Computed values

ωB97X-D3(BJ) gives the entrance-channel complex of the gas-phase Ti(C2H5)2F2 + Zn(C2H5)2 → Ti(C2H5)3F + Zn(C2H5)F exchange reaction (total electron spin 0) a Ti-F bond length (bond that breaks during the reaction) of 1.78 Å, a Mayer bond order of the reaction's scissile Ti–F bond of 0.88, a Zn-C bond length (bond that breaks during the reaction) of 1.96 Å, a Mayer bond order of the reaction's scissile Zn–C bond of 0.94, a separation of the titanium and carbon atoms between which the reaction forms a bond of 3.39 Å and a Mayer bond order (MBO) of the Ti–C bond created during the reaction of 0.04.